Within HSE, Cl6 Pd1 Re1 (C2/m, no. 12) is found to have a calculated bandgap of 1.71 eV. Fe1 Rh6 Ti1 (P4/mmm, no. 123) was studied in r²SCAN, where its calculated bandgap equals 0.00 eV. C22H24O8 (P-1, no. 2) was studied in HSE, where its calculated bandgap equals 4.09 eV. F8 Ni3 Rb2 (C2/m, no. 12) was studied in r2SCAN+U, where its calculated bandgap equals 4.81 eV. O3 Rb1 (P21, no. 4) was studied in HSE, where its calculated bandgap equals 3.22 eV. H4 N1 O2 Sb1 (P21/c, no. 14) was studied in HSE, where its calculated bandgap equals 3.89 eV. Within HSE, Ag2 B4 O7 (P-1, no. 2) is found to have a calculated bandgap of 3.98 eV. Cl6 Cs1 Mn1 Sr1 (C2, no. 5) was studied in HSE, where its calculated bandgap equals 2.04 eV.